{"formula": "monoclinic Ir5Co3Ru4", "sg": "#5", "xc": "r²SCAN", "remark": "doubtful: the cells may be in different spin or electronic states, so their differences needn't come from the stated change", "alloy formation enthalpy from the Immm parent compounds RuCo2 and RuIr2 [meV atom⁻¹]": -44.20}